With r2SCAN on r2SCAN+rVV10 geometries, we obtain for a free-standing Hf0.5Zr0.5O2 slab (parent phase: polar orthorhombic Pca21, orientation: (010), cation layers: 6) (polar axis c, Hf and Zr in alternate planes, 2×1 cell, bare, doped with 1 Ti for Hf per 53 Å² cell, dopants in the outermost cation layer) (remark: not checked against measurements) an energy of solution of rutile TiO2 with formation of monoclinic HfO2 of -0.620 eV per Ti and an E_vac offset change vs. undoped film (dopant-side face − far face) of -0.18 eV.